Simulation summary

(OH₂)_S in free-standing monolayer 2H-MoS₂ | rev-vdW-DF2 (remark: the same atoms are lower as another defect; not checked against measurements) | formation energy when neutral (from O2 gas, H2 gas and α-S) 0.45 eV
single P-for-Se substitution in a freestanding 2H-WSe₂ monolayer strained in plane to ε_xx = ε_yy = +4% | HSE06 (remark: not checked against measurements) | formation energy when neutral (from black P and solid Se) 1.45 eV